compound; system; functional; remark; principal ²⁹Si hyperfine value (smallest in size) [MHz]; principal ²⁹Si hyperfine value (middle in size) [MHz]; principal ²⁹Si hyperfine value (largest in size) [MHz]
Si (silicon); interstitial N complexed with interstitial O, charge 0, spin 1/2, about Cs symmetry, nucleus: Si with 4 Si at 2.37 to 2.43 Å, 3.3 Å from the atom with the most spin; HSE; "this charge is never the stable one; the isotropic part lacks core polarization"; -52.1; -59.8; -62.9